formula & symmetry & case & functional & remark & E_surf [J m-2] \\
\hline
RhCo(100) surface & I41/amd & 5.4-Å-thick slab & HSE06 & doubtful: it includes the strain energy of another functional's geometry & 1.9 \\
RbTiSe2 & C2/c & (001) surface, 8.3 Å film & SevenNet-0 (machine-learned potential) & - & 0.5 \\
Pb2SSe(100) surface & Pmn21 & 6.4-Å-thick slab & r2SCAN & - & 0.5 \\
YNi2CuGa4(10-10) surface & R-3m & 4.7-Å-thick slab & N12 & doubtful: it includes the strain energy of another functional's geometry & 1.3 \\
Ti2Mo2Rh(110) surface & I4/mmm & 6.6-Å-thick slab & PBEsol & - & 2.7 \\
YGa3Al2(11-20) surface & P-3m1 & 11.3-Å-thick slab & HSE06 & doubtful: it includes the strain energy of another functional's geometry & 1.0 \\
Ir3Zn7(100) surface & C2/m & 13.3-Å-thick slab & r2SCAN & - & 1.8 \\
Hf2ZnC & R-3m & (11-20) surface, 8.1 Å film & LDA & doubtful: it includes the strain energy of another functional's geometry & 2.8 \\